Simulation summary

| Compound | Space group | Theory | Density of states within about 0.4 eV of the Fermi energy [states/eV per atom] |
|---|---|---|---|
| BaLaAu2Zn2 | P-3m1 | OFR2 | 0.745 |